Sb₃AsSe₈ in #8
functional: LDA
remark: doubtful: it includes the strain energy of another functional's geometry
excess enthalpy over a mechanical mixture of C2/m AsSe₂ and C2/m SbSe₂: 8.876 meV per atom

SbAs3Se8 in Cm
functional: LDA
remark: doubtful: it includes the strain energy of another functional's geometry
excess enthalpy over a mechanical mixture of C2/m AsSe₂ and C2/m SbSe₂: 9.865 meV per atom